HISS run on GeV3C3Sn in Amm2 finished: volume = 14.3 Å³/atom
DFT (r2SCAN) run on Ta4Mo3 in P6/mmm, on the lattice of Ta4Cr3 finished: lowest optical phonon at the zone centre (negative if imaginary) = 105.3 cm⁻¹
DFT (PBEsol) run on CsRbCaCl4 in I4mm (remark: without LO-TO splitting) finished: top optical phonon = 289 cm-1
DFT (PBEsol) run on PbZn4SeTe4 in R3m, lattice fixed to that of CdZn4SeTe4 finished: calculated band gap = 0.62 eV
rev-vdW-DF2 run on Sc3Pd2Mg in P4/mmm finished: density of states within about 0.2 eV of the Fermi level = 0.744 states/eV per atom
N12 run on NaKTe in P-62m finished: mean electron mass = 0.19 m_e
PET-MAD-S 1.6 (machine-learned potential) run on Mg4Au2In in R-3m finished: energy of formation = -0.42 eV/atom
optB86b-vdW run on MoRh2Zn in Pmmm finished: volume = 14.1 Å³/atom